Calculated properties

| crystal | symmetry | system | method | result |
|---|---|---|---|---|
| Tl2BaO2 | R-3m | - | DFT (r2SCAN) | heat of formation -1.50 eV atom⁻¹ |
| Sr2ZnReO6 | I4/m, tetragonal | (112) face | DFT (r2SCAN) | surface formation energy 0.95 J/m2 |
| Sr4Mo4O11 | P4/mmm, tetragonal | - | DFT (r2SCAN) | largest site-resolved magnetic moment 0.95 Bohr magnetons; saturation magnetization 0.00 T; magnitude of the spin polarisation of the Fermi-level density of states 0.00 % |
| Rb2AgAs | Cmcm | - | hybrid DFT (HSE06) | calculated direct band gap 1.70 eV |